Task: estimate the r2SCAN result for tetragonal Ca2 Ge3 Ni4 Sb1 (P-4m2).
Answer: unscreened plasma energy of free electrons 4.55 eV, least unscreened plasma energy over polarisations 2.50 eV, lowest plasmon 15.40 eV, plasmonic quality −ε1/ε2 at 633 nm 0.49, sunlight absorbed by an opaque piece 39 % and daylight through a 10 nm film 41 %

Q: What does r²SCAN+rVV10 give for tetragonal Ta2 Te1 (P4/nmm)?
A: The unscreened plasma energy of free electrons is 2.38 eV, the least unscreened plasma energy over polarisations is 1.69 eV, the lowest plasmon is 20.66 eV, the sunlight absorbed by an opaque piece is 48 %, the daylight through a 10 nm film is 22 % and the width of hyperbolic range is 0.00 eV.

Q: What does r²SCAN+rVV10 give for Sr2Pd2Sb (C2/c)?
A: The unscreened plasma energy of free electrons is 1.99 eV, the least unscreened plasma energy over polarisations is 1.55 eV, the lowest plasmon is 11.39 eV, the sunlight absorbed by an opaque piece is 53 %, the daylight through a 10 nm film is 37 % and the width of hyperbolic range is 0.00 eV.

Task: estimate the r2SCAN result for Sc3GaB4 (Pmmm).
Answer: unscreened plasma energy of free electrons 4.03 eV, least unscreened plasma energy over polarisations 3.39 eV, lowest plasmon 18.64 eV, sunlight absorbed by an opaque piece 50 %, daylight through a 10 nm film 36 % and width of hyperbolic range 0.00 eV

Task: estimate the r2SCAN result for tetragonal Cu1 In1 Zr2 (P4/mmm).
Answer: unscreened plasma energy of free electrons 3.67 eV, least unscreened plasma energy over polarisations 3.36 eV, lowest plasmon 14.26 eV, plasmonic quality −ε1/ε2 at 633 nm 0.12, sunlight absorbed by an opaque piece 42 % and daylight through a 10 nm film 31 %

Task: estimate the r2SCAN result for hexagonal Ni5 Sc1 (P6/mmm).
Answer: unscreened plasma energy of free electrons 4.55 eV, least unscreened plasma energy over polarisations 4.30 eV, lowest plasmon 8.59 eV, plasmonic quality −ε1/ε2 at 633 nm 0.26, sunlight absorbed by an opaque piece 34 % and daylight through a 10 nm film 21 %

Q: What does r2SCAN give for tetragonal Ag1 Ba1 Pd1 Sn2 (P4/nmm)?
A: The unscreened plasma energy of free electrons is 4.72 eV, the least unscreened plasma energy over polarisations is 3.84 eV, the lowest plasmon is 10.95 eV, the plasmonic quality −ε1/ε2 at 633 nm is 0.75, the sunlight absorbed by an opaque piece is 38 % and the daylight through a 10 nm film is 45 %.

Task: estimate the r2SCAN result for tetragonal As4 Ca2 Nb1 Ni3 (P-4m2).
Answer: unscreened plasma energy of free electrons 3.09 eV, least unscreened plasma energy over polarisations 1.62 eV, lowest plasmon 17.60 eV, sunlight absorbed by an opaque piece 50 %, daylight through a 10 nm film 31 % and width of hyperbolic range 0.03 eV

Task: estimate the r2SCAN result for hexagonal Cu1 Ga3 Ge2 Mg3 (P-62m).
Answer: unscreened plasma energy of free electrons 5.32 eV, least unscreened plasma energy over polarisations 5.06 eV, lowest plasmon 14.85 eV, plasmonic quality −ε1/ε2 at 633 nm 0.13, sunlight absorbed by an opaque piece 34 % and daylight through a 10 nm film 9 %

Task: estimate the r2SCAN result for monoclinic C1 Ru2 Sc2 Si2 (C2/m).
Answer: unscreened plasma energy of free electrons 3.06 eV, least unscreened plasma energy over polarisations 2.66 eV, lowest plasmon 18.92 eV, sunlight absorbed by an opaque piece 49 %, daylight through a 10 nm film 26 % and width of hyperbolic range 0.00 eV

Q: What does r2SCAN give for monoclinic C4 Hf1 Sc2 Ta1 (P2/m)?
A: The unscreened plasma energy of free electrons is 4.89 eV, the least unscreened plasma energy over polarisations is 4.76 eV, the lowest plasmon is 21.11 eV, the plasmonic quality −ε1/ε2 at 633 nm is 0.06, the sunlight absorbed by an opaque piece is 45 % and the daylight through a 10 nm film is 38 %.

Q: What does r²SCAN+rVV10 give for monoclinic Ba1 Bi1 Rh1 (C2/m)?
A: The unscreened plasma energy of free electrons is 2.38 eV, the least unscreened plasma energy over polarisations is 2.01 eV, the lowest plasmon is 10.53 eV, the sunlight absorbed by an opaque piece is 53 %, the daylight through a 10 nm film is 41 % and the width of hyperbolic range is 0.00 eV.

Q: What does r2SCAN give for tetragonal Mo1 Ta1 W6 (P4/mmm)?
A: The unscreened plasma energy of free electrons is 6.37 eV, the least unscreened plasma energy over polarisations is 6.30 eV, the sunlight absorbed by an opaque piece is 38 %, the daylight through a 10 nm film is 18 %, the width of hyperbolic range is 0.00 eV and the mean interband ε2 from 800 to 2500 nm is 28.

Q: What does r2SCAN give for orthorhombic Ge3 Ni5 (Cmmm)?
A: The unscreened plasma energy of free electrons is 5.00 eV, the least unscreened plasma energy over polarisations is 4.32 eV, the lowest plasmon is 19.46 eV, the plasmonic quality −ε1/ε2 at 633 nm is 0.15, the sunlight absorbed by an opaque piece is 43 % and the daylight through a 10 nm film is 30 %.

Task: estimate the r2SCAN result for cubic B4 Cu1 Pd12 (Im-3).
Answer: unscreened plasma energy of free electrons 3.64 eV, plasmonic quality −ε1/ε2 at 633 nm 0.12, sunlight absorbed by an opaque piece 42 %, daylight through a 10 nm film 25 % and mean interband ε2 from 800 to 2500 nm 30

Q: What does r2SCAN give for tetragonal Ag1 Cu1 Mg2 (P4/mmm)?
A: The unscreened plasma energy of free electrons is 8.35 eV, the least unscreened plasma energy over polarisations is 8.23 eV, the lowest plasmon is 9.52 eV, the plasmonic quality −ε1/ε2 at 633 nm is 0.62, the sunlight absorbed by an opaque piece is 18 % and the daylight through a 10 nm film is 20 %.

Q: What does r2SCAN give for gamma''-NbNi3?
A: The unscreened plasma energy of free electrons is 4.23 eV, the least unscreened plasma energy over polarisations is 3.53 eV, the lowest plasmon is 9.67 eV, the interband onset is 0.43 eV, the sunlight absorbed by an opaque piece is 42 % and the daylight through a 10 nm film is 10 %.

Task: estimate the r2SCAN result for trigonal O1 Zr2 (P-3m1).
Answer: unscreened plasma energy of free electrons 4.26 eV, least unscreened plasma energy over polarisations 3.44 eV, lowest plasmon 7.53 eV, sunlight absorbed by an opaque piece 47 %, daylight through a 10 nm film 28 % and width of hyperbolic range 0.00 eV

Task: estimate the r2SCAN result for hexagonal Au1 Ba1 Ge1 (P6_3/mmc).
Answer: unscreened plasma energy of free electrons 4.28 eV, least unscreened plasma energy over polarisations 1.55 eV, lowest plasmon 2.93 eV, width of clear window above plasmon 0.00 eV, plasmonic quality −ε1/ε2 at 633 nm 0.21 and sunlight absorbed by an opaque piece 49 %

Task: estimate the r2SCAN result for Fe5Ni4 (I4/mmm).
Answer: unscreened plasma energy of free electrons 6.19 eV, lowest plasmon 12.01 eV, plasmonic quality −ε1/ε2 at 633 nm 0.28, sunlight absorbed by an opaque piece 34 %, daylight through a 10 nm film 18 % and width of hyperbolic range 0.00 eV

Task: estimate the r2SCAN result for rhombohedral Ca1 Ga2 Sr2 (R-3m).
Answer: unscreened plasma energy of free electrons 2.40 eV, least unscreened plasma energy over polarisations 1.95 eV, lowest plasmon 3.40 eV, width of clear window above plasmon 0.00 eV, plasmonic quality −ε1/ε2 at 633 nm 0.14 and sunlight absorbed by an opaque piece 48 %

Q: What does r2SCAN give for orthorhombic Hf1 Ni2 Pt1 (Cmcm)?
A: The unscreened plasma energy of free electrons is 2.43 eV, the least unscreened plasma energy over polarisations is 2.05 eV, the lowest plasmon is 14.65 eV, the sunlight absorbed by an opaque piece is 41 %, the daylight through a 10 nm film is 15 % and the width of hyperbolic range is 0.00 eV.

Task: estimate the r2SCAN result for Mg4Ni3Rh (R-3m).
Answer: unscreened plasma energy of free electrons 4.82 eV, lowest plasmon 14.76 eV, plasmonic quality −ε1/ε2 at 633 nm 0.81, sunlight absorbed by an opaque piece 35 %, daylight through a 10 nm film 37 % and width of hyperbolic range 0.00 eV

Q: What does r2SCAN give for monoclinic Al7 Pd4 Y3 (C2/m)?
A: The unscreened plasma energy of free electrons is 3.56 eV, the least unscreened plasma energy over polarisations is 2.35 eV, the lowest plasmon is 14.99 eV, the plasmonic quality −ε1/ε2 at 633 nm is 0.49, the sunlight absorbed by an opaque piece is 36 % and the daylight through a 10 nm film is 28 %.